Crystal, Space group, Case, Method, Remark, Surface formation energy [J/m^2]
Sr2Ga2Ge (strontium gallium germanide), "C2/m, monoclinic", "(010) face, 6.3-Å-thick slab", PET-MAD-S 1.6 (machine-learned potential), -, 0.78
SrO2 (strontium oxide), "Immm, orthorhombic", "(100) face, 6.3-Å-thick slab", r2SCAN meta-GGA, -, 0.91
intermetallic YRuZn2 (100), "I4/mmm, tetragonal", 8.0-Å-thick slab, HSE06 hybrid DFT, doubtful: it includes the strain energy of another functional's geometry, 1.38
orthorhombic SnCaO3 (100), -, 5.7-Å-thick slab, PET-OMat-S (machine-learned potential), -, 1.02
Pt5PdGe2Si, Amm2, "(010) surface, 5.7 Å film", DFT (PBEsol), -, 1.58
YTaN2, P63/mmc, "(11-20) surface, 4.7 Å film", DFT (PBEsol), -, 2.56
La3Sb2S (10-10), "P-3m1, trigonal", 3.8-Å-thick slab, r2SCAN meta-GGA, -, 1.23
NaAuO2 (sodium gold oxide), "Cmcm, orthorhombic", "(100) face, 7.2-Å-thick slab", HISS, doubtful: it includes the strain energy of another functional's geometry, 0.20
intermetallic Ca3Mg3In2Ga (10-10), "P-62m, hexagonal", 6.9-Å-thick slab, HSE12, doubtful: it includes the strain energy of another functional's geometry, 0.87
MoCs2OF5 (100), "I4mm, tetragonal", 6.4-Å-thick slab, SevenNet-l3i5+D3(BJ) (machine-learned potential), -, 0.20
Ca3Ag2F8 (calcium silver fluoride), "P2/m, monoclinic", "(100) face, 20.0-Å-thick slab", HSE06 hybrid DFT, doubtful: the cell may not be fully relaxed, 0.26
Zr2CoGe2 (zirconium cobalt germanide), "C2/m, monoclinic", "(010) face, 5.9-Å-thick slab", DFT (PBEsol), -, 2.32